Calculated properties

amorphous SiO2 surface with 4.1 OH nm⁻², etch step (*O)2SiF2 + HF(g) + HF(g) → (*O)SiF3 + *OH + HF(g) (HF breaking the Si-O back bond, with a second HF as the proton's relay; once the site has reacted with 1 HF), reactant-state bonds at one Si centre: r(Si–F) = 1.57/1.57 Å, r(Si–O) = 1.61/1.61 Å, cell area = 1.45 nm² | rev-vdW-DF2//r2SCAN+rVV10 (remark: r2SCAN+rVV10 missed its lab check on barriers; one patch of a glass that a learned potential made; one site of one small amorphous model; the surface is metastable, as it has a lower form) | activation barrier (from the adsorbed state): 1.32 eV | transition-state energy (relative to the separated reactants): 0.13 eV | reverse barrier (from the adsorbed products): 0.95 eV
Si(100)-(2×1), with one H on each dimer atom, reaction Si-H* + SiMe3Cl → Si-Cl* + SiHMe3 (ligand's swap with surface hydrogen), 1.18 nm² cell | ωB97M-V//r2SCAN+rVV10 (remark: not checked against measurements; the saddle covers only part of the step) | activation barrier (from the adsorbed state): 1.63 eV | transition-state energy (relative to the separated reactants): 1.24 eV | reverse barrier (from the adsorbed products): 1.37 eV | overall barrier (largest rise from any state to a later one, desorption included): 1.63 eV